DFT-PBEsol gives tetragonal Ca4InSnGe4 (space group P4/m) a volume of 24 Å³ per atom.